First-principles data

Crystal & Symmetry & System & Method & Remark & Biaxial σ_ideal (true stress, first peak) [GPa] & Biaxial engineering strain at peak stress [%] \\
\hline
cubic RuSi (ruthenium monosilicide) & Pm-3m & in biaxial tension in (100), equal strains in the plane, free along its normal & GGA-PBEsol & not checked against measurements; in r2SCAN an instability sets in before the peak & 41.6 & 14 \\